## 4H-silicon carbide, Be incorporated on the C sublattice, 4H, C k site, +4 charge state, off-center Be, resembling a vacancy–interstitial pair
PBEsol results
remark: from a small supercell, whose images affect the defect strongly
Be–C distance for the 3 nearest C atoms among the neighbors of Be and of its initial site: 1.82 Å
Be–C stretching force constant for the 3 nearest C atoms among the neighbors of Be and of its initial site: 5.0 eV/Å²
Be–Si distance for the 3 nearest Si atoms among the neighbors of Be and of its initial site: 2.31 Å
Be–Si stretching force constant for the 3 nearest Si atoms among the neighbors of Be and of its initial site: 4.8 eV/Å²
length of the 4th to 5th shortest Be···Si contacts among Si atoms neighboring Be or its site before relaxation: 2.33 Å
radial force constant for the 4th to 5th shortest Be–Si contacts (counting Si atoms neighbouring Be or its unrelaxed site): 3.7 eV/Å²